compound & space group & system & theory & remark & result \\
\hline
(100) Ba$_{4}$InP$_{4}$ surface & #137 & top layer Ba (out of BaP), then P (out of BaP) and Ba$_{2}$InP$_{2}$ & r2SCAN+rVV10 & - & work function Φ 3.21 eV \\
(001) MgCuAs surface & #129 & top layer Mg, then As, from the bulk band edges & HSE06 & - & conduction band minimum below the vacuum level 3.09 eV \\
MnCrO4 & Cmcm & (112) surface, ending in O over O, O and CrO, from the bulk band edges & r2SCAN+U & - & conduction band minimum below the vacuum level 5.80 eV \\
TiSnO$_{3}$ & #11 & Ti monovacancy (V$_\text{Ti}$) & r2SCAN+rVV10 with HSE06 band edges & further charges may be stable & donor level (1+/0) above E$_{v}$ 0.38 eV; donor level (1+/0) below E$_{c}$ 2.70 eV; transition level (0/2−) above E$_{v}$ 0.71 eV; transition level (0/2−) below E$_{c}$ 2.38 eV; transition level (2−/4−) above E$_{v}$ 2.17 eV; transition level (2−/4−) below E$_{c}$ 0.92 eV \\
GaAlO$_{3}$ & #155 & neutral Al monovacancy (V$_\text{Al}$), at the Al-rich extreme & r2SCAN & - & formation energy before geometry optimization 14.28 eV; total magnetic moment change ΔM 3 Bohr magnetons \\
SrCaCuGeSi2 & Fmmm & (001) surface, ending in half a plane of Ca over Ge & r2SCAN & - & perpendicular relaxation of the outermost calcium atoms away from the slab's central plane -0.32 Å \\
(100) γ-CoV$_{2}$O$_{6}$ surface & #2 & top layer 2 O, then O, 2 V and 2 O & r2SCAN+U & - & magnetic moment within the atomic spheres of the uppermost Co atoms 2.51 Bohr magnetons \\
(11$\bar{2}$0) Sr$_{3}$LaRhO$_{6}$ surface & #167 & top layer 2 Sr, then 2 O, from the bulk band edges & HSE06 & - & conduction band minimum below the vacuum level -0.05 eV \\
(11$\bar{1}$) TaWO$_{5}$ surface & #15 & top layer a half layer of W, then O & r2SCAN+U & - & magnetic moment within the atomic spheres of the uppermost W atoms 0.71 Bohr magnetons \\
(0001) Zn$_{4}$Ta$_{2}$O$_{9}$ surface & #165 & top layer Zn, then 3 O & r2SCAN & - & perpendicular relaxation of the outermost zinc atoms away from the slab's central plane -0.74 Å \\
(001) Ti$_{2}$MoSn surface & #123 & top layer Ti, then Mo & r2SCAN & - & work function Φ 3.52 eV \\
Sr$_{3}$Co(CN)$_{3}$ & #176 & Si atom occupying a N lattice site (Si$_\text{N}$) & r2SCAN with HSE06 band edges & further charges may be stable & number of unpaired electrons (q = 0) 1; number of unpaired electrons (q = -1) 0.00 \\
Sr$_{3}$GeO$_{5}$ & #130 & H at an interstitial site (H$_\text{i}$), at the defect's most favorable μ limit & r2SCAN with HSE06 band edges & - & E$_{form}$ at the VBM (q = +1) -2.10 eV; E$_{form}$ at the VBM (q = -1) 4.97 eV \\
2H-MoS$_{2}$ & #194 & Ti-P pair (Ti$_\text{Mo}$–P$_\text{S}$) & HSE06 & - & double acceptor level (1−/2−) above E$_{v}$ 0.63 eV; double acceptor level (1−/2−) below E$_{c}$ 0.81 eV \\
(1110) Hg$_{4}$CdTeSe$_{4}$ surface & #119 & top layer Hg$_{4}$CdTeSe$_{4}$, then Hg$_{4}$CdTeSe$_{4}$ & r2SCAN+rVV10 & - & surface energy σ 0.32 J/m² \\
KMo$_{2}$O$_{2}$Cl$_{6}$ & #12 & - & r2SCAN+U+rVV10 & - & exfoliation energy (E$_{exf}$) 14.3 meV Å⁻²; per-atom exfoliation energy 53 meV/atom; monolayer density of states at the Fermi level 0.22 per eV per atom; Φ$_{monolayer}$ 6.77 eV; layer thickness z$_{max}$ − z$_{min}$ from atomic coordinates 3.42 Å \\
InGaZnO$_{4}$ & #10 & Li-Al pair (Li$_\text{Zn}$–Al$_\text{Ga}$), atomically ordered alloy & HSE06 & - & total magnetic moment in charge state +1 2 Bohr magnetons; total magnetic moment in charge state 0 1 Bohr magnetons; total magnetic moment in charge state -1 0 Bohr magnetons \\
α-quartz SiO2 & P3221 & S on O's site next to interstitial F & HSE06 & shallow levels aren't counted & lowest charge at which the defect is stable -1 e \\
MgZn$_{2}$(AsO$_{4}$)$_{2}$ & #14 & Li atom occupying a Zn lattice site (Li$_\text{Zn}$), at the defect's most favorable μ limit & r2SCAN with HSE06 band edges & further charges may be stable & E$_{form}$ at the VBM (q = 0) 1.78 eV; E$_{form}$ at the VBM (q = -1) 3.31 eV \\
Pt5ZnP & P4/mmm & (100) surface, ending in half a plane of Pt2Zn over Pt3P & r2SCAN & - & surface energy σ 1.93 J/m² \\
La3Ta2N5S2 & I4/mmm & (001) surface, ending in S over La, from the bulk band edges & r2SCAN & - & conduction band minimum below the vacuum level 4.67 eV \\
monoclinic HfO2 & P21/c & Ba on Hf's site next to Ca on Hf's site & r2SCAN & - & association energy for Ba$_\text{Hf}$′′ + Ca$_\text{Hf}$′′ → (Ba$_\text{Hf}$–Ca$_\text{Hf}$)′′′′ (positive = bound) -0.47 eV \\
Rb$_{3}$Tl$_{2}$I$_{5}$ & #12 & Sr atom occupying a Rb lattice site (Sr$_\text{Rb}$), Wyckoff 4i, at 0.2 0 0.8 in direct coordinates & r2SCAN+rVV10 with HSE06 band edges & further charges may be stable & PL FWHM (300 K, hole capture, initial charge 0) 0.53 eV \\
(0001) MoF$_{3}$ surface & #167 & top layer a half layer of Mo, then 3 F & r2SCAN+U & - & E$_{SS}$ − E$_{V}$ (filled surface states) 0.53 eV; E$_{CBM}$ − E$_{SS}$ (lowest unoccupied surface state) 1.67 eV; isotropic surface stress f (tensile positive) -0.3 N/m \\
Li$_{2}$GeO$_{3}$ & #36 & C atom occupying an O lattice site (C$_\text{O}$), position 4a, x/a = 0, y/b = 0.37, z/c = 0.86 & r2SCAN with HSE06 band edges & further charges may be stable & PL FWHM (300 K, hole capture, initial charge -1) 0.64 eV \\
Cu2ZnGeSe2S2 & Pmn21 & Mg on Cu's site, in the growth that favours it most & r2SCAN with HSE06 band edges & further charges may be stable & E$_{form}$ at the VBM (q = +1) 0.06 eV; E$_{form}$ at the VBM (q = 0) 1.50 eV \\
V$_{2}$MoO$_{8}$ & #35 & Mo/V site exchange, charge: 0 & r2SCAN+rVV10 & Another defect let the crystal relax to a form that is 2 meV per atom lower, so the crystal is unstable at 0 K, and these numbers are for the undistorted form & formation energy of a pair of neighbouring anti-site defects -0.25 eV \\
(103) Ce$_{2}$O$_{2}$Te surface & #139 & top layer O, then Ce & r2SCAN & - & magnetic moment within the atomic spheres of the uppermost Ce atoms 0.91 Bohr magnetons \\
rhombohedral Al$_{4}$C$_{3}$ & #166 & migration of the Al vacancy, ion charge: 3, path: the easiest & r2SCAN on a learned potential's paths & - & migration barrier 0.75 eV \\
SrCaMgSbAs & Cmc21 & self-trapped electron & r2SCAN+rVV10 & no self-trapped carrier was found & polaron self-trapping energy 0.00 eV \\
YSc$_{3}$O$_{6}$ & #11 & Co atom occupying a Sc lattice site (Co$_\text{Sc}$), Wyckoff position 2e at (0.17, 0.25, 0.59) & r2SCAN with HSE06 band edges & - & number of unpaired electrons (q = +2) 2; number of unpaired electrons (q = +1) 1; number of unpaired electrons (q = 0) 0.00; number of unpaired electrons (q = -1) 3; number of unpaired electrons (q = -2) 2 \\
zinc blende SiGe & - & Sb-P pair (Sb$_\text{Si}$–P$_\text{Si}$), atomically ordered alloy & r2SCAN & - & lowest obtained energy ΔE$_{min}$ at 5.55 Å defect spacing and charge +2, measured from the closest-pair configuration -0.07 eV \\